{"formula": "BiRhS2", "sg": "R-3m", "case": "substitutional Cl impurity at the S site (ClS), 1 of 14 replaced", "xc": "HSE06", "near-Fermi-level density of states (DOS, window half-width ≈ 0.4 eV) [states/eV per atom]": 0.139}
{"formula": "Ge3Si2Sn3", "sg": "Cm", "xc": "r²SCAN", "formation energy from the elements [eV atom⁻¹]": 0.07}